* TaNbV4 in F-43m, on the lattice of ZrNbV4: HSE12s calculated band gap 0.00 eV
* Ba4CaBi2O2 in P4/mmm: MS1 (remark: doubtful: the gap is so narrow that the bands may be inverted) hole mass (harmonic mean over directions) 0.109 m_e
* AsCdCs in P4/nmm: PET-MAD-S 1.6 (machine-learned potential) volume 31.9 Å³/atom
* IrRh₂ in Immm: PET-OMAD-S (machine-learned potential) bulk modulus 309 GPa
* Sn2SeS3 in R-3m, -2.4% biaxial strain in the (0001) plane: r²SCAN lattice constant a 7.344 Å, lattice constant c 18.21 Å, density 4.832 g/cm³, mean distance to the nearest neighbour 2.588 Å, shortest distance from Sn to its first shell of neighbours 2.571 Å, longest distance from Sn to its first shell of neighbours 2.670 Å
* Sc2TiNbO7 in Cm: PET-OMat-S (machine-learned potential) shear modulus (Hill average) 44.62 GPa, Young's modulus (Hill average) 118.7 GPa, Poisson's ratio (Hill average) 0.330, longitudinal speed of sound in a polycrystal 6.887 km/s, transverse speed of sound in a polycrystal 3.466 km/s, elastic Debye temperature 480.9 K
* Ca5B3O9F in Cm: PBEsol calculated smallest direct gap 4.285 eV
* BiOSe in I4/mmm: LDA (remark: doubtful: it includes the strain energy of another functional's geometry) formation energy -0.92 eV/atom
* Cu₂S₃Sn in Imm2, at 3 GPa: LDA+SOC density of states within about 0.2 eV of the Fermi level 0.057 states/eV per atom
* NbS₂Se₂Sn in P3̄m1, +1.2% biaxial strain in the (0001) plane: LDA volume 21.3 Å³/atom
* L21 AlMnRh₂: r2SCAN+rVV10 volume 13.4 Å³/atom
* CoHfRuZn in F4̄3m, on the lattice of HfRuCoAl: HSE06 net magnetic moment 0.23 μB/atom
* BiF₄Tl in R3̄m: SevenNet-l3i5 (machine-learned potential) lowest optical phonon at the zone centre (negative if imaginary) -76.64 cm⁻¹
* As₂MoNb in Imm2: PBEsol Poisson's ratio (Hill average) 0.272, longitudinal speed of sound in a polycrystal 6.184 km/s, transverse speed of sound in a polycrystal 3.462 km/s, elastic Debye temperature 451.1 K
* Mg₃S₄Sr in P4/mmm: HSE06 calculated band gap 3.17 eV
* AsBa₄Cl₂Rh in P2/m: EV93 mean electron effective mass 0.59 m_e